Calculated properties

Within HSE06, a complex of a N-for-O substitution and a Zr-for-La substitution in A-type lanthanum(III) oxide (charge +1, spin 1/2, on the O site with 6 La at a mean 2.73 Å, about C1 symmetry, nucleus: N with 1 Zr at 2.34 Å, 5 La at 2.64 to 3.26 Å and 1 O at 2.65 Å, part of the defect and with the most spin) (remark: this charge is never the stable one) is found to have a N_p↑ − N_p↓ in the atom's PAW sphere of 0.521 electrons.